Computed values

We ran r2SCAN meta-GGA on FeSi4P4 (space group P1) (remark: signs depend on the cell's orientation) and found that its lattice contribution to the linear electro-optic coefficient r22 is 0.23 pm/V, its lattice contribution to the linear electro-optic coefficient r11 is 0.18 pm/V, its lattice contribution to the linear electro-optic coefficient r12 is 0.32 pm/V, its lattice contribution to the linear electro-optic coefficient r32 is 0.35 pm/V, its lattice contribution to the linear electro-optic coefficient r33 is 0.12 pm/V and its lattice contribution to the linear electro-optic coefficient r23 is 0.07 pm/V.